Simulation summary

When CaMnZn2 (P4/nmm) is calculated with MACE-MPA-0 (machine-learned potential) (remark: doubtful: it relaxed to a cell whose proportions differ from the given one's by over 8%), the elastic stiffness constant C44 is 2.27 GPa and the Hill-averaged Poisson ratio is 0.443.
We ran PET-OMat-S (machine-learned potential) on ZrTiInC (zirconium titanium indium carbide) (P-6m2, No. 187) and found that its elastic stiffness constant C44 is 65.19 GPa.
We ran PET-OMat-S (machine-learned potential) on Ni2CdO4 (I41/a) and found that its elastic stiffness constant C44 is 61.39 GPa, its maximum zone-centre vibrational frequency of the computational cell is 630.0 cm⁻¹, its Hill-averaged Poisson ratio is 0.362, its polycrystalline longitudinal sound velocity is 5.443 km/s, its transverse elastic wave velocity in the polycrystal is 2.530 km/s and its Debye temperature (elastic) is 376.3 K.
We ran rigid-ion Morse (force field) on MgZnSiGeO6 (R3) and found that its elastic stiffness constant C44 is 63.47 GPa, its maximum zone-centre vibrational frequency of the computational cell is 893.4 cm⁻¹, its energy of mixing ΔE_mix (reference states: MgZnGe2O6 and MgZnSi2O6, both in space group R3) is 9.067 meV per atom, its Hill-averaged Poisson ratio is 0.304, its polycrystalline longitudinal sound velocity is 7.976 km/s and its transverse elastic wave velocity in the polycrystal is 4.232 km/s.